Relaxed structures from a DFT study of H2 adsorbed on Ru(10-15) precovered with 1.2 cymene per nm²

They can include metastable forms and reference structures, such as a clean host or a free molecule. Learned potentials proposed many of the starting structures, and made any amorphous part.

A slab (C20H30Ru100), relaxed in rev-vdW-DF2 with the first 50 atoms held:
150
Lattice="14.2115 0 0 -6.4626 11.9131 0 0 0 25" pbc="T T F"
Ru 7.378 0.919 6
Ru 6.086 3.301 6
Ru 4.793 5.684 6
Ru 3.501 8.067 6
Ru 2.208 10.449 6
Ru 0.273 0.148 6.134
Ru -1.02 2.53 6.134
Ru -2.312 4.913 6.134
Ru -3.605 7.296 6.134
Ru -4.897 9.678 6.134
Ru 4.793 1.058 6.803
Ru 3.501 3.441 6.803
Ru 2.208 5.824 6.803
Ru 0.916 8.206 6.803
Ru -0.377 10.589 6.803
Ru 11.899 0.287 6.937
Ru 10.607 2.67 6.937
Ru 9.314 5.053 6.937
Ru 8.022 7.435 6.937
Ru 6.729 9.818 6.937
Ru 2.208 1.198 7.607
Ru 0.916 3.581 7.607
Ru -0.377 5.963 7.607
Ru -1.669 8.346 7.607
Ru -2.962 10.729 7.607
Ru 9.314 0.427 7.741
Ru 8.022 2.81 7.741
Ru 6.729 5.192 7.741
Ru 5.437 7.575 7.741
Ru 4.144 9.957 7.741
Ru -0.377 1.338 8.411
Ru -1.669 3.72 8.411
Ru -2.962 6.103 8.411
Ru -4.254 8.485 8.411
Ru -5.547 10.868 8.411
Ru 6.729 0.567 8.544
Ru 5.437 2.949 8.544
Ru 4.144 5.332 8.544
Ru 2.852 7.714 8.544
Ru 1.559 10.097 8.544
Ru 11.25 1.477 9.214
Ru 9.957 3.86 9.214
Ru 8.665 6.242 9.214
Ru 7.372 8.625 9.214
Ru 6.08 11.008 9.214
Ru 4.144 0.706 9.348
Ru 2.852 3.089 9.348
Ru 1.559 5.471 9.348
Ru 0.267 7.854 9.348
Ru -1.026 10.237 9.348
Ru 8.678 1.625 10.018
Ru 7.384 4.01 10.011
Ru 6.087 6.383 10.008
Ru 4.785 8.763 10.008
Ru 3.492 11.149 10.028
Ru 1.574 0.835 10.139
Ru 0.279 3.236 10.124
Ru -1.019 5.613 10.114
Ru -2.312 7.998 10.127
Ru -3.613 10.378 10.129
Ru 6.073 1.757 10.793
Ru 4.787 4.14 10.793
Ru 3.5 6.528 10.797
Ru 2.211 8.907 10.763
Ru 0.904 11.292 10.786
Ru 13.166 0.979 10.917
Ru 11.879 3.358 10.95
Ru 9.3 8.117 10.908
Ru 8.011 10.528 10.92
Ru 10.585 5.742 10.951
Ru 3.486 1.878 11.639
Ru 2.188 4.274 11.634
Ru 0.884 6.655 11.641
Ru -0.424 9.02 11.611
Ru -1.703 11.417 11.64
Ru 10.598 1.119 11.712
Ru 9.288 3.494 11.728
Ru 7.999 5.884 11.731
Ru 6.686 8.264 11.739
Ru 5.413 10.64 11.715
Ru 0.862 2.053 12.322
Ru -0.41 4.408 12.333
Ru -1.697 6.782 12.336
Ru -2.98 9.133 12.329
Ru 7.96 1.282 12.463
Ru 6.681 3.627 12.47
Ru 5.384 6.003 12.472
Ru 4.108 8.369 12.471
Ru -4.293 11.551 12.473
Ru 2.825 10.789 12.56
Ru 12.6 2.252 13.11
Ru 10.035 6.927 13.108
Ru 8.615 9.259 13.085
Ru 7.369 11.735 13.126
Ru 5.48 1.454 13.23
Ru 4.21 3.813 13.227
Ru 11.333 4.604 13.153
Ru 2.896 6.143 13.231
Ru 1.537 8.501 13.279
Ru 0.228 10.951 13.258
H 11.716 3.27 14.328
H 10.366 5.604 14.317
H 2.09 2.733 14.509
H -2.873 10.345 14.749
C 3.409 10.422 14.72
C -3.957 10.515 14.705
H 3.956 0.945 14.763
H 4.478 10.647 14.764
C -4.411 11.874 14.79
H 10.48 1.13 14.862
H 8.818 1.761 14.867
C 2.496 11.495 14.913
H 1.562 5.814 14.965
C 3 9.044 14.988
C 0.614 0.154 15.051
C -4.802 9.394 15.072
H 3.802 8.335 15.221
C 7.999 9.582 15.238
C 7.49 10.942 15.22
C 1.105 11.197 15.202
C 9.469 0.954 15.255
C 0.694 9.806 15.27
C 3.034 0.96 15.404
H -4.321 8.475 15.427
H 6.141 8.496 15.362
C 1.665 8.731 15.398
H 0.298 1.112 15.468
C 2.529 2.397 15.469
H 7.577 7.498 15.644
H 3.362 3.079 15.723
H -0.307 9.588 15.657
H 6.503 11.112 15.664
H 6.995 0.039 15.75
H 3.112 6.352 15.773
C 7.141 8.491 15.822
C 2.017 6.234 15.894
H 1.758 2.528 16.246
H 0.233 7.38 16.191
C 1.323 7.541 16.282
H 9.49 1.062 16.356
H 1.873 5.461 16.665
C 3.46 0.502 16.81
H -2.514 11.43 16.788
H 7.022 8.636 16.912
H 4.163 1.226 17.25
H 2.582 0.431 17.473
C 1.639 7.908 17.744
H 2.723 8.05 17.88
H 1.135 8.841 18.037
H 1.31 7.11 18.427

A slab (C20H30Ru100), relaxed in rev-vdW-DF2 with the first 50 atoms held:
150
Lattice="14.2115 0 0 -6.4626 11.9131 0 0 0 25" pbc="T T F"
Ru 7.378 0.919 6
Ru 6.086 3.301 6
Ru 4.793 5.684 6
Ru 3.501 8.067 6
Ru 2.208 10.449 6
Ru 0.273 0.148 6.134
Ru -1.02 2.53 6.134
Ru -2.312 4.913 6.134
Ru -3.605 7.296 6.134
Ru -4.897 9.678 6.134
Ru 4.793 1.058 6.803
Ru 3.501 3.441 6.803
Ru 2.208 5.824 6.803
Ru 0.916 8.206 6.803
Ru -0.377 10.589 6.803
Ru 11.899 0.287 6.937
Ru 10.607 2.67 6.937
Ru 9.314 5.053 6.937
Ru 8.022 7.435 6.937
Ru 6.729 9.818 6.937
Ru 2.208 1.198 7.607
Ru 0.916 3.581 7.607
Ru -0.377 5.963 7.607
Ru -1.669 8.346 7.607
Ru -2.962 10.729 7.607
Ru 9.314 0.427 7.741
Ru 8.022 2.81 7.741
Ru 6.729 5.192 7.741
Ru 5.437 7.575 7.741
Ru 4.144 9.957 7.741
Ru -0.377 1.338 8.411
Ru -1.669 3.72 8.411
Ru -2.962 6.103 8.411
Ru -4.254 8.485 8.411
Ru -5.547 10.868 8.411
Ru 6.729 0.567 8.544
Ru 5.437 2.949 8.544
Ru 4.144 5.332 8.544
Ru 2.852 7.714 8.544
Ru 1.559 10.097 8.544
Ru 11.25 1.477 9.214
Ru 9.957 3.86 9.214
Ru 8.665 6.242 9.214
Ru 7.372 8.625 9.214
Ru 6.08 11.008 9.214
Ru 4.144 0.706 9.348
Ru 2.852 3.089 9.348
Ru 1.559 5.471 9.348
Ru 0.267 7.854 9.348
Ru -1.026 10.237 9.348
Ru 8.666 1.619 10.034
Ru 7.381 4.003 10.021
Ru 6.086 6.387 10.004
Ru 4.794 8.766 10
Ru 3.5 11.152 10.017
Ru 1.568 0.85 10.125
Ru 0.279 3.233 10.124
Ru -1.019 5.616 10.109
Ru -2.309 7.995 10.126
Ru -3.605 10.38 10.127
Ru 6.079 1.758 10.783
Ru 4.793 4.148 10.788
Ru 3.499 6.527 10.787
Ru 2.206 8.906 10.788
Ru 0.91 11.285 10.778
Ru 13.179 0.964 10.938
Ru 11.878 3.355 10.939
Ru 10.587 5.755 10.943
Ru 9.29 8.135 10.933
Ru 8.019 10.524 10.928
Ru 3.471 1.881 11.643
Ru 2.186 4.273 11.644
Ru -0.415 9.033 11.641
Ru -1.713 11.405 11.61
Ru 10.589 1.115 11.713
Ru 9.293 3.498 11.726
Ru 7.996 5.884 11.718
Ru 0.89 6.655 11.652
Ru 6.699 8.247 11.715
Ru 5.404 10.653 11.716
Ru 0.86 2.057 12.328
Ru -0.411 4.405 12.322
Ru -2.994 9.146 12.331
Ru -4.24 11.577 12.347
Ru -1.699 6.774 12.36
Ru 2.825 10.757 12.45
Ru 6.675 3.654 12.46
Ru 5.39 6.021 12.467
Ru 4.1 8.388 12.466
Ru 7.993 1.25 12.576
Ru 12.577 2.254 13.097
Ru 11.32 4.546 13.13
Ru 10.001 6.951 13.133
Ru 8.688 9.335 13.122
Ru 4.15 3.843 13.218
Ru 2.903 6.205 13.223
Ru 1.61 8.537 13.219
Ru 7.411 11.765 13.167
Ru 5.391 1.481 13.302
Ru 0.294 10.852 13.288
H -2.718 6.234 13.98
H 11.6 3.185 14.32
H 8.573 6.377 14.47
C 7.831 1.927 14.749
C 8.488 0.663 14.764
H 9.581 0.653 14.822
H 8.458 2.823 14.806
H 5.78 9.69 14.827
C 6.783 10.113 14.941
H -3.896 11.605 14.937
C -4.908 11.176 14.957
C 7.872 9.173 15.144
C 0.459 0.172 15.217
H 1.581 2.02 15.179
C 6.428 2.059 15.178
H 6.612 7.469 15.185
C -5.026 9.755 15.188
C 1.316 11.359 15.174
H 3.964 3.439 15.322
H 6.441 4.19 15.309
C 6.9 11.502 15.257
C 5.702 0.841 15.393
H 3.067 10.087 15.369
C -0.098 11.468 15.38
C 8.6 6.755 15.536
H -4.153 9.205 15.544
H 12.494 0.168 15.58
C 0.756 1.55 15.741
H -0.12 2.211 15.664
C 7.519 7.814 15.722
H 9.605 7.102 15.824
H -0.621 10.625 15.845
H 4.721 0.889 15.877
C 6.095 3.342 15.936
H 1.552 9.338 15.94
C 2.111 10.287 15.881
H 8.392 5.85 16.128
C 4.612 3.552 16.228
H 4.431 4.556 16.636
H 1.059 1.494 16.803
H 2.34 10.602 16.918
H 4.229 2.812 16.951
H 7.964 3.292 17.091
C 7.166 7.969 17.213
C 6.881 3.369 17.261
H 6.369 8.714 17.356
H 6.818 7.011 17.631
H 6.686 4.305 17.808
H 8.045 8.296 17.791
H 6.577 2.529 17.905

A slab (C20H30Ru100), relaxed in rev-vdW-DF2 with the first 50 atoms held:
150
Lattice="14.2115 0 0 -6.4626 11.9131 0 0 0 25" pbc="T T F"
Ru 7.378 0.919 6
Ru 6.086 3.301 6
Ru 4.793 5.684 6
Ru 3.501 8.067 6
Ru 2.208 10.449 6
Ru 0.273 0.148 6.134
Ru -1.02 2.53 6.134
Ru -2.312 4.913 6.134
Ru -3.605 7.296 6.134
Ru -4.897 9.678 6.134
Ru 4.793 1.058 6.803
Ru 3.501 3.441 6.803
Ru 2.208 5.824 6.803
Ru 0.916 8.206 6.803
Ru -0.377 10.589 6.803
Ru 11.899 0.287 6.937
Ru 10.607 2.67 6.937
Ru 9.314 5.053 6.937
Ru 8.022 7.435 6.937
Ru 6.729 9.818 6.937
Ru 2.208 1.198 7.607
Ru 0.916 3.581 7.607
Ru -0.377 5.963 7.607
Ru -1.669 8.346 7.607
Ru -2.962 10.729 7.607
Ru 9.314 0.427 7.741
Ru 8.022 2.81 7.741
Ru 6.729 5.192 7.741
Ru 5.437 7.575 7.741
Ru 4.144 9.957 7.741
Ru -0.377 1.338 8.411
Ru -1.669 3.72 8.411
Ru -2.962 6.103 8.411
Ru -4.254 8.485 8.411
Ru -5.547 10.868 8.411
Ru 6.729 0.567 8.544
Ru 5.437 2.949 8.544
Ru 4.144 5.332 8.544
Ru 2.852 7.714 8.544
Ru 1.559 10.097 8.544
Ru 11.25 1.477 9.214
Ru 9.957 3.86 9.214
Ru 8.665 6.242 9.214
Ru 7.372 8.625 9.214
Ru 6.08 11.008 9.214
Ru 4.144 0.706 9.348
Ru 2.852 3.089 9.348
Ru 1.559 5.471 9.348
Ru 0.267 7.854 9.348
Ru -1.026 10.237 9.348
Ru 8.675 1.624 10.026
Ru 7.383 4.007 10.015
Ru 6.089 6.382 10.009
Ru 4.79 8.764 10.006
Ru 3.5 11.152 10.034
Ru 1.568 0.85 10.127
Ru 0.279 3.235 10.124
Ru -1.018 5.614 10.111
Ru -2.318 7.997 10.127
Ru -3.603 10.381 10.128
Ru 6.074 1.753 10.786
Ru 4.788 4.142 10.792
Ru 3.49 6.526 10.79
Ru 2.201 8.908 10.771
Ru 0.908 11.281 10.792
Ru 13.175 0.968 10.939
Ru 11.877 3.353 10.942
Ru 8.018 10.516 10.93
Ru 10.579 5.747 10.954
Ru 9.285 8.134 10.952
Ru 2.185 4.279 11.646
Ru -0.417 9.027 11.603
Ru 10.58 1.112 11.728
Ru 3.473 1.878 11.651
Ru 9.288 3.496 11.734
Ru 8.006 5.88 11.716
Ru 0.887 6.663 11.652
Ru 6.696 8.248 11.718
Ru 5.403 10.643 11.711
Ru -1.687 11.398 11.66
Ru 0.869 2.065 12.326
Ru -0.42 4.406 12.329
Ru -1.702 6.777 12.33
Ru -2.989 9.135 12.334
Ru -4.257 11.562 12.332
Ru 7.965 1.268 12.466
Ru 6.668 3.623 12.473
Ru 5.381 6.001 12.469
Ru 4.101 8.373 12.467
Ru 2.819 10.768 12.491
Ru 12.588 2.254 13.107
Ru 11.332 4.596 13.149
Ru 10.044 6.939 13.13
Ru 7.419 11.765 13.147
Ru 5.464 1.458 13.22
Ru 4.193 3.808 13.228
Ru 2.918 6.183 13.233
Ru 8.683 9.337 13.163
Ru 1.586 8.538 13.299
Ru 0.264 10.969 13.335
H 11.665 3.245 14.323
H 10.536 5.668 14.354
H 6.112 7.618 14.742
H 1.397 5.754 14.81
H 8.369 6.512 14.772
H 5.575 10.102 14.774
C 6.64 10.317 14.89
H -1.445 9.206 15.05
C -4.875 10.796 15.043
H 8.904 1.208 15.145
H 2.152 1.612 15.095
C 7.515 9.169 15.106
C -0.406 9.543 15.12
C 2.211 10.351 15.115
H 3.253 10.698 15.118
H -3.802 11.011 15.105
C 0.681 0.022 15.174
H -0.747 6.859 15.236
C 0.606 8.498 15.299
C 8.9 9.459 15.316
C 1.196 11.358 15.349
C 7.034 11.641 15.258
C 1.963 8.952 15.382
C 6.845 7.874 15.538
C -0.153 10.901 15.474
H 12.774 0.465 15.617
H 0.516 2.147 15.552
C 1.247 1.331 15.66
H 7.248 1.541 15.707
C 7.794 6.697 15.702
H -4.619 8.72 15.723
C 8.081 0.824 15.774
H 2.764 8.336 15.793
H -0.946 11.564 15.829
H 7.233 5.772 15.904
C 1.134 6.042 15.855
C 0.112 7.173 15.864
H 0.709 5.134 16.31
H 2.052 6.297 16.406
H 8.51 6.852 16.526
H 1.527 1.25 16.726
H 5.308 8.897 16.742
H 8.441 0.806 16.818
C 6.054 8.094 16.842
H 5.525 7.169 17.118
C -0.408 7.392 17.298
H -1.18 8.175 17.332
H -0.846 6.463 17.693
H 6.73 8.361 17.669
H 0.413 7.698 17.966

A slab (C20H30Ru100), relaxed in rev-vdW-DF2 with the first 50 atoms held:
150
Lattice="14.2115 0 0 -6.4626 11.9131 0 0 0 25" pbc="T T F"
Ru 7.378 0.919 6
Ru 6.086 3.301 6
Ru 4.793 5.684 6
Ru 3.501 8.067 6
Ru 2.208 10.449 6
Ru 0.273 0.148 6.134
Ru -1.02 2.53 6.134
Ru -2.312 4.913 6.134
Ru -3.605 7.296 6.134
Ru -4.897 9.678 6.134
Ru 4.793 1.058 6.803
Ru 3.501 3.441 6.803
Ru 2.208 5.824 6.803
Ru 0.916 8.206 6.803
Ru -0.377 10.589 6.803
Ru 11.899 0.287 6.937
Ru 10.607 2.67 6.937
Ru 9.314 5.053 6.937
Ru 8.022 7.435 6.937
Ru 6.729 9.818 6.937
Ru 2.208 1.198 7.607
Ru 0.916 3.581 7.607
Ru -0.377 5.963 7.607
Ru -1.669 8.346 7.607
Ru -2.962 10.729 7.607
Ru 9.314 0.427 7.741
Ru 8.022 2.81 7.741
Ru 6.729 5.192 7.741
Ru 5.437 7.575 7.741
Ru 4.144 9.957 7.741
Ru -0.377 1.338 8.411
Ru -1.669 3.72 8.411
Ru -2.962 6.103 8.411
Ru -4.254 8.485 8.411
Ru -5.547 10.868 8.411
Ru 6.729 0.567 8.544
Ru 5.437 2.949 8.544
Ru 4.144 5.332 8.544
Ru 2.852 7.714 8.544
Ru 1.559 10.097 8.544
Ru 11.25 1.477 9.214
Ru 9.957 3.86 9.214
Ru 8.665 6.242 9.214
Ru 7.372 8.625 9.214
Ru 6.08 11.008 9.214
Ru 4.144 0.706 9.348
Ru 2.852 3.089 9.348
Ru 1.559 5.471 9.348
Ru 0.267 7.854 9.348
Ru -1.026 10.237 9.348
Ru 8.675 1.617 10.009
Ru 7.372 4.005 10.024
Ru 6.082 6.383 10.027
Ru 4.786 8.768 10.004
Ru 3.502 11.154 10.007
Ru 1.564 0.848 10.121
Ru 0.28 3.235 10.131
Ru -1.016 5.614 10.113
Ru -2.306 8.002 10.13
Ru -3.6 10.378 10.123
Ru 6.082 1.752 10.781
Ru 4.792 4.15 10.766
Ru 3.504 6.528 10.797
Ru 2.203 8.908 10.788
Ru 0.914 11.288 10.787
Ru 13.183 0.975 10.95
Ru 11.887 3.368 10.945
Ru 10.597 5.749 10.941
Ru 8.012 10.515 10.928
Ru 9.293 8.142 10.958
Ru 3.453 1.883 11.62
Ru 2.191 4.262 11.635
Ru 0.894 6.652 11.642
Ru -0.405 9.039 11.649
Ru -1.701 11.42 11.636
Ru 10.585 1.129 11.726
Ru 9.283 3.5 11.713
Ru 8.015 5.886 11.713
Ru 6.695 8.251 11.72
Ru 5.4 10.654 11.717
Ru 0.887 2.052 12.329
Ru -0.39 4.4 12.33
Ru -1.688 6.806 12.322
Ru -2.977 9.165 12.329
Ru -4.262 11.563 12.323
Ru 8.002 1.21 12.46
Ru 6.713 3.632 12.545
Ru 5.372 6.036 12.485
Ru 4.081 8.392 12.471
Ru 2.801 10.773 12.469
Ru 12.596 2.223 13.088
Ru 11.314 4.606 13.136
Ru 10.026 6.969 13.092
Ru 7.413 11.742 13.148
Ru 2.839 6.232 13.239
Ru 1.6 8.608 13.227
Ru 8.702 9.345 13.171
Ru 0.31 10.939 13.221
Ru 5.424 1.375 13.256
Ru 4.096 3.805 13.297
C 6.823 4.262 14.698
H -2.268 4.798 14.725
H 7.654 4.972 14.738
H 6.249 8.608 14.71
H 11.021 4.599 14.836
C 6.966 9.429 14.822
H 8.74 1.44 14.942
C 7.113 2.891 14.939
H 9.266 3.143 14.863
C 5.474 4.78 14.924
C 6.425 10.773 14.9
H 5.338 10.893 14.921
H 1.896 5.448 15.039
H 5.396 5.859 15.113
H -3.642 7.494 15.114
C -5.541 11.597 15.138
C 6.033 1.973 15.223
C -5.011 10.231 15.186
H 1.626 0.507 15.298
C 4.676 2.498 15.271
C 8.512 2.466 15.289
C 8.289 9.127 15.277
C 7.275 11.856 15.301
H 12.233 1.502 15.406
C 4.418 3.925 15.389
H 8.038 7.029 15.396
H -3.966 10.109 15.477
H 3.324 6.476 15.565
H 3.899 1.838 15.67
H -0.295 2.051 15.741
H 6.275 1.067 15.788
C 13.204 1.223 15.876
C 2.611 5.678 15.868
C 8.552 7.813 15.987
C 10.029 7.447 16.095
C 3.322 4.404 16.327
H 8.613 2.463 16.391
H 2.567 3.597 16.374
H 10.156 6.433 16.498
H 1.996 6.117 16.668
H -3.637 8.148 16.748
H 13 1.122 16.958
H 6.833 8.06 17.321
C 7.91 7.843 17.385
C 3.919 4.588 17.735
H 4.655 5.409 17.736
H 8.039 6.874 17.891
H 8.377 8.622 18.009
H 4.432 3.674 18.068
H 3.134 4.831 18.466

A slab (C20H30Ru100), relaxed in rev-vdW-DF2 with the first 50 atoms held:
150
Lattice="14.2115 0 0 -6.4626 11.9131 0 0 0 25" pbc="T T F"
Ru 7.378 0.919 6
Ru 6.086 3.301 6
Ru 4.793 5.684 6
Ru 3.501 8.067 6
Ru 2.208 10.449 6
Ru 0.273 0.148 6.134
Ru -1.02 2.53 6.134
Ru -2.312 4.913 6.134
Ru -3.605 7.296 6.134
Ru -4.897 9.678 6.134
Ru 4.793 1.058 6.803
Ru 3.501 3.441 6.803
Ru 2.208 5.824 6.803
Ru 0.916 8.206 6.803
Ru -0.377 10.589 6.803
Ru 11.899 0.287 6.937
Ru 10.607 2.67 6.937
Ru 9.314 5.053 6.937
Ru 8.022 7.435 6.937
Ru 6.729 9.818 6.937
Ru 2.208 1.198 7.607
Ru 0.916 3.581 7.607
Ru -0.377 5.963 7.607
Ru -1.669 8.346 7.607
Ru -2.962 10.729 7.607
Ru 9.314 0.427 7.741
Ru 8.022 2.81 7.741
Ru 6.729 5.192 7.741
Ru 5.437 7.575 7.741
Ru 4.144 9.957 7.741
Ru -0.377 1.338 8.411
Ru -1.669 3.72 8.411
Ru -2.962 6.103 8.411
Ru -4.254 8.485 8.411
Ru -5.547 10.868 8.411
Ru 6.729 0.567 8.544
Ru 5.437 2.949 8.544
Ru 4.144 5.332 8.544
Ru 2.852 7.714 8.544
Ru 1.559 10.097 8.544
Ru 11.25 1.477 9.214
Ru 9.957 3.86 9.214
Ru 8.665 6.242 9.214
Ru 7.372 8.625 9.214
Ru 6.08 11.008 9.214
Ru 4.144 0.706 9.348
Ru 2.852 3.089 9.348
Ru 1.559 5.471 9.348
Ru 0.267 7.854 9.348
Ru -1.026 10.237 9.348
Ru 8.672 1.623 10.022
Ru 7.381 4.005 10.01
Ru 6.088 6.382 10.009
Ru 4.789 8.765 10.007
Ru 3.5 11.152 10.033
Ru 1.569 0.847 10.124
Ru 0.281 3.233 10.122
Ru -1.014 5.617 10.111
Ru -2.314 7.996 10.123
Ru -3.603 10.381 10.126
Ru 6.077 1.755 10.785
Ru 4.787 4.143 10.793
Ru 3.491 6.528 10.792
Ru 2.199 8.907 10.778
Ru 0.907 11.284 10.789
Ru 13.173 0.966 10.95
Ru 11.874 3.362 10.934
Ru 10.592 5.744 10.936
Ru 9.301 8.133 10.945
Ru 8.017 10.521 10.934
Ru -0.412 9.023 11.609
Ru 10.582 1.114 11.737
Ru 3.475 1.888 11.651
Ru 9.289 3.497 11.746
Ru 2.182 4.28 11.65
Ru 8.002 5.884 11.721
Ru 0.887 6.666 11.658
Ru 6.691 8.245 11.714
Ru 5.406 10.653 11.713
Ru -1.695 11.399 11.657
Ru 0.869 2.051 12.323
Ru -0.428 4.404 12.327
Ru -1.711 6.773 12.331
Ru -2.992 9.144 12.329
Ru -4.246 11.583 12.337
Ru 7.968 1.269 12.467
Ru 6.671 3.627 12.471
Ru 5.386 6.004 12.472
Ru 4.109 8.375 12.468
Ru 2.82 10.771 12.481
Ru 12.581 2.248 13.083
Ru 11.298 4.569 13.085
Ru 10.015 6.949 13.108
Ru 8.7 9.335 13.137
Ru 5.467 1.456 13.219
Ru 4.194 3.811 13.229
Ru 2.921 6.188 13.232
Ru 7.417 11.761 13.174
Ru 1.596 8.552 13.315
Ru 0.262 10.964 13.326
H 8.933 6.229 14.647
H 5.951 9.237 14.809
H 1.359 5.793 14.86
C 6.854 9.841 14.942
H 2.276 0.099 15.032
H -0.89 6.856 14.966
H -1.53 9.307 14.986
C -5.099 11.401 15.023
C -0.473 9.575 15.079
H 9.052 1.045 15.17
C 8.086 9.142 15.203
C -4.946 9.963 15.158
C 2.195 10.2 15.178
H 3.257 10.474 15.221
C 6.697 11.247 15.168
C 0.122 0.153 15.294
C 0.469 8.466 15.262
C 1.235 11.276 15.35
C 1.843 8.829 15.44
H 5.707 11.652 15.391
H 0.908 2.157 15.492
H 7.09 7.296 15.515
H 10.153 7.388 15.453
H -3.975 9.584 15.486
C -0.142 10.909 15.46
C 9.186 6.853 15.559
H 7.41 1.48 15.697
H -0.862 2.046 15.674
C -0.127 7.143 15.724
C 8.196 0.715 15.784
C 0.867 5.995 15.838
H -0.894 11.616 15.819
C 0.093 1.532 15.89
H 6.827 4.376 15.939
C 8.014 7.783 15.88
H 2.582 8.149 15.864
H 0.349 5.063 16.112
H 9.341 6.089 16.336
H 1.646 6.19 16.592
H 7.024 4.406 16.667
H 8.531 0.678 16.837
H 0.204 1.477 16.988
H -1.626 8.111 17.012
C -0.858 7.326 17.068
H -1.351 6.387 17.364
C 7.882 7.991 17.4
H 7.035 8.653 17.634
H 8.795 8.451 17.81
H 7.721 7.03 17.911
H -0.147 7.606 17.863

A slab (C20H30Ru100), relaxed in rev-vdW-DF2 with the first 50 atoms held:
150
Lattice="14.2115 0 0 -6.4626 11.9131 0 0 0 27.5" pbc="T T F"
Ru 7.378 0.919 6
Ru 6.086 3.301 6
Ru 4.793 5.684 6
Ru 3.501 8.067 6
Ru 2.208 10.449 6
Ru 0.273 0.148 6.134
Ru -1.02 2.53 6.134
Ru -2.312 4.913 6.134
Ru -3.605 7.296 6.134
Ru -4.897 9.678 6.134
Ru 4.793 1.058 6.803
Ru 3.501 3.441 6.803
Ru 2.208 5.824 6.803
Ru 0.916 8.206 6.803
Ru -0.377 10.589 6.803
Ru 11.899 0.287 6.937
Ru 10.607 2.67 6.937
Ru 9.314 5.053 6.937
Ru 8.022 7.435 6.937
Ru 6.729 9.818 6.937
Ru 2.208 1.198 7.607
Ru 0.916 3.581 7.607
Ru -0.377 5.963 7.607
Ru -1.669 8.346 7.607
Ru -2.962 10.729 7.607
Ru 9.314 0.427 7.741
Ru 8.022 2.81 7.741
Ru 6.729 5.192 7.741
Ru 5.437 7.575 7.741
Ru 4.144 9.957 7.741
Ru -0.377 1.338 8.41
Ru -1.669 3.72 8.41
Ru -2.962 6.103 8.41
Ru -4.254 8.485 8.41
Ru -5.547 10.868 8.41
Ru 6.729 0.567 8.544
Ru 5.437 2.949 8.544
Ru 4.144 5.332 8.544
Ru 2.852 7.714 8.544
Ru 1.559 10.097 8.544
Ru 11.25 1.477 9.214
Ru 9.957 3.86 9.214
Ru 8.665 6.242 9.214
Ru 7.372 8.625 9.214
Ru 6.08 11.008 9.214
Ru 4.144 0.706 9.348
Ru 2.852 3.089 9.348
Ru 1.559 5.471 9.348
Ru 0.267 7.854 9.348
Ru -1.026 10.237 9.348
Ru 8.668 1.618 10.008
Ru 7.379 4.006 10.033
Ru 6.087 6.388 10.019
Ru 4.795 8.77 10.011
Ru 3.502 11.146 10.007
Ru 1.564 0.85 10.123
Ru 0.275 3.233 10.127
Ru -1.016 5.613 10.124
Ru -2.305 7.999 10.123
Ru -3.599 10.383 10.112
Ru 6.073 1.756 10.788
Ru 4.784 4.139 10.785
Ru 3.493 6.519 10.786
Ru 2.202 8.908 10.793
Ru 0.905 11.294 10.79
Ru 13.178 0.984 10.943
Ru 11.895 3.374 10.934
Ru 9.289 8.126 10.932
Ru 8.006 10.51 10.937
Ru 10.588 5.731 10.952
Ru 3.469 1.874 11.619
Ru 10.57 1.097 11.712
Ru 9.285 3.505 11.712
Ru 2.182 4.252 11.654
Ru 8.001 5.883 11.733
Ru 0.891 6.653 11.652
Ru 6.704 8.262 11.746
Ru -0.402 9.047 11.651
Ru 5.417 10.649 11.717
Ru -1.697 11.429 11.654
Ru 0.881 1.997 12.33
Ru -0.366 4.436 12.336
Ru -1.715 6.816 12.323
Ru -3.014 9.168 12.325
Ru -4.299 11.537 12.334
Ru 7.99 1.225 12.468
Ru 6.692 3.626 12.468
Ru 5.381 6.033 12.468
Ru 4.086 8.39 12.472
Ru 2.798 10.77 12.473
Ru 12.573 2.192 13.132
Ru 9.998 7.013 13.083
Ru 8.707 9.329 13.084
Ru 7.423 11.712 13.112
Ru 11.295 4.616 13.182
Ru 2.887 6.215 13.222
Ru 1.608 8.576 13.23
Ru 0.334 10.952 13.231
Ru 5.491 1.43 13.334
Ru 4.151 3.808 13.323
H 6.161 11.018 14.527
H -3.687 11.728 14.674
H 9.743 2.188 14.763
C 10.668 2.754 14.917
H -1.432 10.577 14.89
C -1.227 4.211 15.04
H 2.307 2.412 15.054
C 3.393 2.527 15.099
H -0.291 4.787 15.05
H 6.922 5.425 15.14
C 11.87 1.995 15.168
C -1.129 2.769 15.173
C 6.145 2.754 15.223
C 10.565 4.156 15.183
C 4.187 1.303 15.251
H 7.226 2.88 15.335
C 5.33 3.966 15.33
C -2.442 4.926 15.304
H 10.793 0.185 15.406
H 9.592 4.596 15.413
H 13.861 0.141 15.469
C 5.583 1.465 15.499
H -0.183 2.35 15.524
C 3.923 3.8 15.478
H -1.585 6.903 15.473
C 6.402 11.566 15.489
C 3.442 0.015 15.553
H 5.355 6.114 15.612
C 6.015 5.244 15.739
H -3.353 6.854 15.679
C -2.13 10.707 15.741
C 11.726 0.625 15.809
H -2.743 9.793 15.781
H 6.196 0.67 15.922
H 3.294 4.6 15.876
C -2.414 6.31 15.888
H 6.474 10.75 16.224
H 1.807 0.998 16.657
H -1.543 10.77 16.672
C 2.516 0.165 16.773
H 6.314 5.187 16.802
H -4.528 11.154 16.918
H -2.289 6.261 16.985
C 11.562 0.796 17.33
H 10.735 1.485 17.559
H 3.104 0.347 17.688
H 12.481 1.206 17.778
H 4.884 11.743 17.809
H 4.786 6.033 19.164
H 4.663 5.364 19.481
